Computed values

formula	symmetry	case	theory	substitution energy E_sub [eV]
L10 AuCu	P4/mmm	Sb_Au, substituted fraction x = 1/16	r²SCAN	0.62
ZnGa8Al2	Cmmm	Sn_Al, substituted fraction x = 1/6	r²SCAN	0.36